Simulation summary

PET-OMat-S (machine-learned potential) gives Cd2Hg2ZnSe5 (space group R3m) (+1.2% biaxial strain in the (10-10) plane) (remark: without LO-TO splitting) a highest-frequency Γ mode without LO–TO splitting of 199 cm⁻¹.
GGA-PBEsol gives ZnP₂ (space group Pna2₁, orthorhombic) (remark: without LO-TO splitting) a highest-frequency Γ mode without LO–TO splitting of 468 cm⁻¹.
r²SCAN gives spinel In₂CdO₄ ((110) biaxial strain, ε = -2%) (remark: without LO-TO splitting) a highest-frequency Γ mode without LO–TO splitting of 619 cm⁻¹.
GGA-PBEsol predicts that HfK₂Br₆ (space group C2/m, monoclinic) (fixed Tl₂HfBr₆ cell) (remark: without LO-TO splitting) has a highest-frequency Γ mode without LO–TO splitting of 202 cm⁻¹.
r2SCAN+D3(BJ) gives SeO₂ (space group Pmc2₁, orthorhombic) (remark: without LO-TO splitting) a highest-frequency Γ mode without LO–TO splitting of 933 cm⁻¹.
GGA-PBEsol predicts that SnTiScN (space group P3̄m1, trigonal) (remark: without LO-TO splitting) has a highest-frequency Γ mode without LO–TO splitting of 569 cm⁻¹.
GGA-PBEsol gives SnGe3Si6 (space group Imm2) (-3% biaxial strain in the (100) plane) (remark: without LO-TO splitting) a highest-frequency Γ mode without LO–TO splitting of 497 cm⁻¹.
GGA-PBEsol predicts that ordered In₀.₂₅Ga₀.₂₅Al₀.₅P (space group Cm, monoclinic) (remark: without LO-TO splitting) has a highest-frequency Γ mode without LO–TO splitting of 440 cm⁻¹.